According to PBE0-D3(BJ)//ωB97X-D3(BJ), the gas-phase formation of CH3N(CH3)SiH2SiH3 and H2 from SiH3N(CH3)2 and SiH4 by silylation (remark: not checked against measurements) has an activation enthalpy at 298 K (from separated reactants, singlet path) of 197.6 kJ/mol.
At the r²SCAN level, an In atom (with a share of the trapped electrons; neighbours O at 2.11, 2.19, 2.21 and 2.26 Å; nearest metal In at 2.83 Å; 3.32 Å from the defect) at interstitial H (charge -1; as a hydroxyl; nearest metals Ga at 2.4 Å, Zn at 2.6 Å, Zn at 2.8 Å, In at 2.9 Å and Ga at 3.0 Å) in amorphous In-Ga-Zn oxide (In:Ga:Zn = 4:2:3) (remark: such values missed their lab check, which had only other elements; a learned potential made the glass; metals trap two of the electrons, and in HSE06 such forms are almost never as stable as charge +1) shows a quadrupole coupling C_Q of ¹¹⁵In of -318 MHz and a field-gradient asymmetry η of 0.59.
According to LAK on r²SCAN geometries, an O atom (bonded to 4 In; 2.96 Å from the defect) at an O vacancy holding one H (charge -1; as H on metal; the missing O was bonded to 3 In and 1 Zn; nearest metals In at 1.7 Å, In at 2.1 Å, In at 2.5 Å, In at 2.7 Å and Zn at 3.7 Å) in amorphous indium gallium zinc oxide with an atomic ratio of In:Ga:Zn = 3:1:2 (remark: such values missed their lab check; a learned potential made the glass; it may ionize in a larger cell; metals trap two of the electrons, and in HSE06 such forms are almost never as stable as charge +1) has a quadrupole coupling C_Q of ¹⁷O of 2.42 MHz.
According to LAK on r²SCAN geometries, an O atom (bonded to 2 In and 2 Ga; 3.53 Å from the defect) at interstitial H (charge +1; as a hydroxyl; nearest metals Ga at 2.3 Å, In at 2.5 Å, Ga at 2.7 Å, Ga at 2.8 Å and In at 3.1 Å) in a-In-Ga-O (cation ratio In:Ga = 1:2) (remark: such values missed their lab check; a learned potential made the glass) has a quadrupole coupling C_Q of ¹⁷O of -2.67 MHz.
According to r²SCAN+rVV10, Hf0.5Zr0.5O2:Lu,Ta (12.5 and 12.5 cat%, respectively) in the monoclinic P21/c phase (stress-free, Hf12Zr12Lu4Ta4O64 SQS supercell, one configuration) has an effective coordination number of Ta of 6.5, a mean bond length of Ta of 2.043 Å, an effective coordination number of O of 3.4 and a mean bond length of O of 2.128 Å.
According to r²SCAN with a full core hole, an O atom (neighbours Ga at 1.84 Å (which has 5 O), Zn at 1.98 Å (4 O), In at 2.11 Å (5 O), In at 2.35 Å (6 O)) in amorphous In-Ga-Zn oxide (In:Ga:Zn = 1:1:2) (defect-free, quenched sample 3, 1 eV broadening, energy scale calibrated to ZnO's measured peak) (remark: not checked against measurements; a learned potential made the glass) has a peak cross-section of the O K-edge absorption (1st of 2 peaks) of 1.07 Mb and a peak cross-section of the O K-edge absorption (2nd of 2 peaks) of 0.61 Mb.
According to HSE06 + Boltzmann transport with a constant mean free path, Sn3Pd [Cmce] (r2SCAN-relaxed structure, b < c < a) (remark: the same calculation in r2SCAN missed its lab check) has an apparent carrier density from the size of the mean Hall coefficient at 295 K of 3.84 ×10²² cm⁻³ and a Hall mobility at 295 K per nm of mean free path of 0.879 cm²/(V s).
According to HSE06, a Si dangling bond (backed by two Si and one Ge) with added H near the interface of HfO2/SiO2 on Si0.5Ge0.5(001) strained to Si (Si0.5Ge0.5 side, 0.6 Å from interface 1, i.e. the upper (001) face of Si0.5Ge0.5 meeting SiO2) (remark: one site in one model; a lower structure may be missing; includes a wider rearrangement of the stack; this method missed its lab check) has a binding energy (positive if bound) relative to interstitial H 6.7 Å into the Si0.5Ge0.5 (Fermi level at the VBM of Si0.5Ge0.5) of 2.41 eV.
At the PBE0-D3(BJ)//ωB97X-D3(BJ) level, the gas-phase formation of Ti(SiCl3)Br3 and HBr from TiBr4 and SiHCl3 by silylation (remark: not checked against measurements) shows a reaction enthalpy at 298 K of 147.4 kJ/mol.
At the optB88-vdW//r²SCAN+rVV10 level, the reaction O-H* + Mo(cht)(CO)3 → O-Mo(CO)3(cht·H)* (Mo(cht)(CO)3 = tricarbonyl(cycloheptatriene)molybdenum) at a full inhibitor layer of bis(dimethylamino)dimethylsilane (bound by SiMe2(NMe2)2 + H* → SiC4H12N* + C2H7N; 2.1 per nm²) on amorphous SiO2 with 4.1 OH/nm² (1.45 nm² supercell) (remark: not checked against measurements; one patch of a glass that a learned potential made; the slab has a lower form) shows a transition-state energy (relative to the separated reactants) of 0.66 eV, an activation barrier (from the adsorbed state) of 1.75 eV, a shift of the transition-state energy by the inhibitor (inhibited less uninhibited surface, each at its best site) of 0.92 eV and a reaction energy (from the separated reactants to the adsorbed products) of 0.02 eV.
At the transition-state theory on rev-vdW-DF2//r²SCAN+rVV10 level, (cyclopentadienyl)tris(dimethylamido)hafnium adsorbed on a full inhibitor layer of trichloro(propyl)silane (bound by Si(nPr)Cl3 → SiC3H7* + 3 Cl*; 1.3 per nm²), less one molecule per cell, on bare W(110) surface (1.48 nm² supercell) (remark: not checked against measurements; the inhibitors move aside, over an unknown barrier; with estimated vibrations) shows a Arrhenius activation energy of molecular desorption (250 °C) of 2.80 eV, a log10 of the rate constant of molecular desorption in s⁻¹ (150 °C) of -9.4, a log10 of the rate constant of molecular desorption in s⁻¹ (250 °C) of -3.0 and a log10 of the rate constant of molecular desorption in s⁻¹ (350 °C) of 1.3.
According to B2GP-PLYP-D3(BJ)//ωB97X-D3(BJ), the gas-phase reaction e + VBr3 → VBr2 + Br⁺ + 2e (remark: not checked against measurements; an electronic state is unsure) has a thermochemical threshold energy at 0 K of 14.45 eV.
According to HSE06 on r²SCAN+rVV10 geometries, ZrO2 in the tetragonal P42/nmc structure with In replacing 6.25% of the cations, charge-balanced by vacancies on 1.56% of the O sites (epitaxially strained to the (111) plane of the polar phase at 0% biaxial strain, in its own lowest-energy orientation, single Zr30In2O63 SQS) (remark: not checked against measurements) has a calculated band gap (counting any defect levels) of 5.23 eV.
According to ωB97X-D3(BJ), gaseous Sb(vinyl)3 (name: trivinylantimony) has a Sb-C distance (center to ligand) of 2.123 Å, a smallest C-Sb-C angle of 94 degrees and a largest C-Sb-C angle of 96 degrees.
According to CCSD(T)//ωB97X-D3(BJ), the gas-phase dissociation SeO2Cl → SeOCl + O (remark: not checked against measurements) has a bond dissociation energy at 0 K of 2.44 eV.
According to PBE0-D3(BJ)//ωB97X-D3(BJ), the reactant complex of the gas-phase reaction Si(CH3)2(N(CH3)2)2 + Si(O)(OSiH3)2 → Si(CH3)2(N(CH3)2)(OSi(OSiH3)2(N(CH3)2)) (singlet; second reactant: a molecular model of a silanone, which is an Si=O; surface modeled: silica) (remark: not checked against measurements) has an enthalpy at 298 K relative to the separated reactants of -179.2 kJ/mol.
At the scalar-relativistic r²SCAN level, the Mg–Ni pair (neutral atoms, isolated) (energetically lowest electronic state obtained) shows a highest occupied orbital energy (1 Å apart) of -3.66 eV, a highest occupied orbital energy (1.1 Å apart) of -3.92 eV, a highest occupied orbital energy (1.2 Å apart) of -3.90 eV, a highest occupied orbital energy (1.3 Å apart) of -3.86 eV, a highest occupied orbital energy (1.4 Å apart) of -3.77 eV and a highest occupied orbital energy (1.5 Å apart) of -3.37 eV.
According to HSE06, a Si dangling bond (backed by two O and one Ge) with added Cl near the interface of SiO2 on Ge(001) (within non-crystalline SiO2, 1.1 Å from interface no. 2) (remark: one site in one model; shallow levels aren't counted; a lower structure may be missing) has a stable charge across the gap of Ge of 0.00 e.
According to HSE06, a vacancy of Al next to a vacancy of O in θ-Al2O3 [C2/m] (charge -2, spin 1/2, on the Al site with 4 O at a mean 1.77 Å and the O site with 3 Al at a mean 1.83 Å, about Cs symmetry, nucleus: O with 3 Al at 1.77 to 1.89 Å, 1.86 Å from the atom with the most spin, mean of 2 alike) has a net p spin on the atom (in its PAW sphere) of 0.009 electrons.
According to optB88-vdW//r²SCAN+rVV10, the reaction [C4H4N]* + Ru(tmm)(CO)3 → [C4H4N]Ru(tmm)(CO)2* + CO (Ru(tmm)(CO)3 = tricarbonyl(trimethylenemethane)ruthenium) at a full inhibitor layer of pyrrole (bound by pyrrole → C4H4N* + ½ H2; 3.9 per nm²) on clean (100)-oriented TiN surface (1.78 nm² supercell) (remark: not checked against measurements; a higher saddle may lie on the way; from a constrained structure, not a true saddle) has a transition-state energy (relative to the separated reactants) of 1.43 eV and an activation barrier (from the adsorbed state) of 2.53 eV.
According to scalar-relativistic MP2, the Ar–Co pair (neutral atoms, isolated) (most stable electronic state found, E = 0 for the dissociated atoms) (remark: not checked against measurements) has an interaction energy (0.6 Å apart) of 522.6 eV, an interaction energy (0.7 Å apart) of 284.4 eV, an interaction energy (0.8 Å apart) of 162.4 eV, an interaction energy (0.9 Å apart) of 98.51 eV, an interaction energy (1 Å apart) of 62.73 eV and an interaction energy (1.1 Å apart) of 40.58 eV.
At the r²SCAN ΔSCF level, N on O's site next to N on O's site in β-Ga2O3 [C2/m] (charge 0, on the O site with 3 Ga at 1.84 to 1.94 Å, atom: Ga with 3 O at 1.84 to 1.87 Å and 1 N at 1.94 Å, 1.9 Å from the defect) (remark: such values missed their lab check, which had only other elements) shows a core-level Ga 2p binding-energy shift (relative to the same site in the perfect crystal) of -0.08 eV, a core-level Ga 2p binding-energy shift (relative to the mean over Ga's sites in the perfect crystal) of -0.03 eV, an initial-state part of the Ga 2p shift (relative to the same site in the perfect crystal) of 0.09 eV and a final-state (screening) part of the Ga 2p shift (relative to the same site in the perfect crystal) of -0.17 eV.
According to r²SCAN+rVV10, the reaction Si-CH3 + H2O → Si-OH + CH4 of one molecule with one Si-CH3 bond in porous low-k organosilicate glass (SiCOH) with two methyl groups per three Si atoms (simulated as Si27C18O45H54) (a single typical 1.84 Å bond between the attacked Si (bound to 3 O, 1 C) and the leaving C (bound to 3 H, 1 Si, angles to the bond 111°, 111°, 111°)) (remark: the glass is a bond-switching model) has a zero-point correction to the energy of the molecule beside the bond before it reacts (relative to the free gas and the empty glass) of 0.08 eV, a zero-point correction to the transition-state energy (relative to the free gas and the empty glass) of -0.03 eV and a zero-point correction to the reaction energy (from the free gas and the empty glass, with the by-product removed to the gas) of 0.03 eV.
According to PBE0-D3(BJ), gaseous WOCl4 has a W-Cl distance (centre to ligand) of 2.282 Å, a W-O distance (centre to ligand) of 1.661 Å, an intrinsic atomic orbital charge on the central W of 1.54 e and a Bader charge on the central W of 2.67 e.